DFT results

When Pa3P4 [I-43d] is calculated with r2SCAN, the color coordinate L* is 76, the colour parameter a* is -6, the CIE b* is 1 and the chroma C* is 6.
When CaP5 [P2_1/m] is calculated with r2SCAN, the color coordinate L* is 62, the colour parameter a* is 1, the CIE b* is -2 and the chroma C* is 3.